When HfCl4 adsorbed on F-terminated amorphous HfO2 (6.7 F nm⁻²) (10 Pa gas pressure, 1.19 nm² cell) is calculated with transition-state theory on ωB97M-V//r2SCAN+rVV10 (remark: not checked against measurements; includes a rearrangement of the surface; one patch of a glass that a learned potential made; the slab has a lower form), the log10 of the equilibrium fractional coverage of the molecular (non-dissociated) precursor state at 250 °C, ignoring its reactions is 0.0. When HfCl4 adsorbed on a full inhibitor layer of 1,2-ethanedithiol (bound by ethanedithiol → C2H5S2* + ½ H2; 3.4 per nm²), less one molecule per cell, on bare W(110) (1.48 nm² cell, gas at 10 Pa) is calculated with transition-state theory on rev-vdW-DF2//r2SCAN+rVV10 (remark: not checked against measurements; with estimated vibrations), the log10 of the equilibrium fractional coverage of the molecular (non-dissociated) precursor state at 250 °C, ignoring its reactions is 0.0. We ran transition-state theory on optB88-vdW//r2SCAN+rVV10 on bis(acetylacetonato)dicarbonylruthenium adsorbed on a full inhibitor layer of aniline (bound by aniline → C6H6N* + ½ H2; 4.5 per nm²), less one molecule per cell, on clean TiN(100) surface (10 Pa gas pressure, 1.78 nm² cell) (remark: not checked against measurements; with estimated vibrations) and found that its log10 of the equilibrium fractional coverage of the molecular (non-dissociated) precursor state at 250 °C, ignoring its reactions is -5.6. When dicarbonyl(cyclopentadienyl)cobalt adsorbed on a full inhibitor layer of acetylacetone (enol) (bound by Hacac → C5H7O2* + ½ H2; 2.7 per nm²) on clean Cu(111) (10 Pa gas pressure, 1.48 nm² cell) is calculated with transition-state theory on optB88-vdW//r2SCAN+rVV10 (remark: not checked against measurements; the inhibitors move aside, over an unknown barrier; with estimated vibrations), the log10 of the equilibrium fractional coverage of the molecular (non-dissociated) precursor state at 250 °C, ignoring its reactions is -8.7. We ran transition-state theory on HSE06-D3(BJ)//r2SCAN+rVV10 on HfCl4 adsorbed on a full inhibitor layer of pyridine (bound by pyridine → C5H4N* + H*; 2.0 per nm²), less one molecule per cell, on native oxide of molybdenum, modeled as amorphous MoO3 with 4.1 OH per nm² (10 Pa gas pressure, 1.46 nm² cell) (remark: not checked against measurements; a better pose may have been missed; one patch of a glass that a learned potential made; with estimated vibrations) and found that its log10 of the equilibrium fractional coverage of the molecular (non-dissociated) precursor state at 250 °C, ignoring its reactions is 0.0. When bis(acetylacetonato)dioxomolybdenum adsorbed on a full inhibitor layer of bis(dimethylamino)dimethylsilane (bound by SiMe2(NMe2)2 + H* → SiC4H12N* + C2H7N; 1.8 per nm²) on amorphous Al2O3 film surface with an areal OH density of 7.2/nm² (10 Pa gas pressure, 1.11 nm² cell) is calculated with transition-state theory on rev-vdW-DF2//r2SCAN+rVV10 (remark: not checked against measurements; crowded by its periodic images; one patch of a glass that a learned potential made; the slab has a lower form; with estimated vibrations), the log10 of the equilibrium fractional coverage of the molecular (non-dissociated) precursor state at 250 °C, ignoring its reactions is -9.0. We ran transition-state theory on rev-vdW-DF2//r2SCAN+rVV10 on MoO2Cl2 adsorbed on a full inhibitor layer of iodoethane (bound by EtI → C2H5* + I*; 2.6 per nm²) on bare Mo(110) (1.54 nm² cell, gas at 10 Pa) (remark: not checked against measurements; the inhibitors move aside, over an unknown barrier; with estimated vibrations) and found that its log10 of the equilibrium fractional coverage of the molecular (non-dissociated) precursor state at 400 °C, ignoring its reactions is 0.0. We ran transition-state theory on HSE06-D3(BJ)//r2SCAN+rVV10 on H2 adsorbed on a full inhibitor layer of (dimethylamino)dimethyl(octyl)silane (bound by SiMe2(nOct)(NMe2) + H* → SiC10H23* + C2H7N; 0.7 per nm²) on SiOCH model surface of methylated a-SiO2 (2.8 Si-CH3/nm², 1.4 OH/nm²) (10 Pa gas pressure, 1.45 nm² cell) (remark: r2SCAN+rVV10 missed its lab check on layers' densities and losses; one patch of a glass that a learned potential made; the slab may have a lower form) and found that its log10 of the equilibrium fractional coverage of the molecular (non-dissociated) precursor state at 250 °C, ignoring its reactions is -7.6.